First-principles data

crystal & space group & case & theory & remark & substitutional energy [eV] \\
\hline
Ga₆P₅As & P3m1 & selenium incorporated on the phosphorus sublattice (site 1 of 5), 1/15 substitution & PET-MAD-S 1.6 (machine-learned potential) & - & 0.1 \\
Sn₂GeSTe₂ & P3m1 & bismuth incorporated on the germanium sublattice, 1/4 substitution & DFT-LDA & doubtful: it includes the strain energy of another functional's geometry & 0.4 \\